Ru3IrNiAl5 (P4mm), Cu substituting for Ni, 1 in 4; MACE-MPA-0 (machine-learned potential); substitution energy: 0.66 eV